{"formula": "monoclinic Ta2Nb2V3N7", "sg": "C2/m, no. 12", "case": "under biaxial strain of -1.2% in the (001) plane", "xc": "DFT (PBEsol)", "density of states within about 0.4 eV of the Fermi energy [states/eV per atom]": 0.538, "elastic strain energy [meV/atom]": 3.647, "mean biaxial stress (tension positive) [GPa]": -5.085}
{"formula": "rhombohedral Ti4C3N", "sg": "R-3m, no. 166", "xc": "AM05", "calculated electronic band gap [eV]": 0.00}
{"formula": "MnSb2F12", "case": "sheet, +0.75% uniaxial strain in its plane, at right angles to a shortest lattice vector", "xc": "HSE03", "VBM depth below vacuum [eV]": 9.88}
{"formula": "orthorhombic HfSiO4", "sg": "Cmmm, no. 65", "xc": "DFT (PBE)", "cell parameter a [Å]": 6.377, "b-axis length [Å]": 6.579, "unit-cell edge length c [Å]": 2.980, "calculated density [g/cm3]": 7.186, "⟨d_NN⟩ [Å]": 1.863, "smallest first-neighbour distance of hafnium [Å]": 2.052, "expt.": "HfSiO4 (zircon type (hafnon), I41/amd): density 6.95 g/cm³ (synthetic)"}
{"formula": "monoclinic CrCoSi6As6", "sg": "P2_1, no. 4", "xc": "DFT (PBE)", "cell volume per atom [Å3/atom]": 18.4}
{"formula": "monoclinic MnFeGe2", "sg": "P2_1, no. 4", "xc": "DFT-LDA", "calculated electronic band gap [eV]": 0.00}
{"formula": "orthorhombic WTiO4", "sg": "Cmmm, no. 65", "case": "+1.5% uniaxial strain parallel to [001]", "xc": "PET-OMAD-S (machine-learned potential)", "elastic strain energy [meV/atom]": 2.103, "stress along the uniaxial loading direction (positive for tension) [GPa]": 4.126}
{"formula": "trigonal In4GaAlP6", "sg": "P3m1, no. 156", "xc": "DFT (PBEsol)", "shear sound speed (polycrystalline) [km s⁻¹]": 2.854, "Θ_D (elastic) [K]": 330.1}
{"formula": "monoclinic PdRuSi2", "sg": "P2_1/m, no. 11", "xc": "PET-OMat-S (machine-learned potential)", "G_H [GPa]": 81.95, "Hill-averaged Young's modulus [GPa]": 211.6}
{"formula": "trigonal Na6S5O", "sg": "P3, no. 143", "xc": "r2SCAN meta-GGA", "remark": "doubtful: it includes the strain energy of another functional's geometry", "formation energy [eV per atom]": -1.06}
{"formula": "trigonal InGa2Al3As6", "sg": "P31m, no. 157", "xc": "DFT (PBE)", "remark": "doubtful", "static dielectric constant κ": 14.3}
{"formula": "trigonal GaAlAsSb", "sg": "P3m1, no. 156", "case": "at a pressure of 1.5 GPa", "xc": "CHGNet 0.3.0 (machine-learned potential)", "remark": "without LO-TO splitting", "ω_max(Γ) [cm-1]": 229}